First-principles data

Within LAK ΔSCF on r2SCAN geometries, an O atom (of a hydroxyl; neighbours Ga at 2.08 Å (which has 5 O), Zn at 2.11 Å (4 O), In at 2.19 Å (5 O); H at 0.973 Å; 0.97 Å from the defect) at an O vacancy holding two H (charge +2; as one H on metal and a hydroxyl; the missing O was bonded to 2 In and 1 Ga; nearest metals Ga at 1.8 Å, In at 2.1 Å, In at 3.0 Å, Ga at 3.7 Å and Ga at 3.7 Å) in non-crystalline InGaZnO₄ (remark: a learned potential made the glass; without the cell's charged background, about 0.2 eV higher per unit of positive charge) is found to have an O 1s core-level binding energy shift relative to the O average in the defect-free film of 1.73 eV.